crystal & functional & ρ$_{calc}$ [g/cc] & signed distance to the hull of all other phases (positive above) [meV atom⁻¹] & cohesive energy [eV atom⁻¹] & expt. \\
\hline
CdGeP$_{2}$ chalcopyrite & r²SCAN+rVV10 & 4.62 & -23 & 3.28 & density 4.48 g/cm³ (chalcopyrite) \\